DFT results

Calculations on cubic K2TeCl6 with r2SCAN+rVV10 yield an electrons per atom (filled shells, K 3p) of 6.0, a band centre from the valence band top (filled shells, K 3p) of -12.73 eV, an electrons per atom (filled shells, Te 5s) of 2.0, a band centre from the valence band top (filled shells, Te 5s) of -10.57 eV, an electrons per atom (filled shells, Te 5p) of 2.6 and an electrons per atom (filled shells, Cl 3p) of 5.5.

Calculations on C8H6Cl2O2 in P-1 with r2SCAN+rVV10 yield an electrons per atom (filled shells, C 2p) of 2.6, a band centre from the valence band top (filled shells, C 2p) of -4.78 eV, an electrons per atom (filled shells, H 1s) of 0.7, a band centre from the valence band top (filled shells, H 1s) of -5.21 eV, an electrons per atom (filled shells, O 2p) of 4.3 and a band centre from the valence band top (filled shells, O 2p) of -3.52 eV.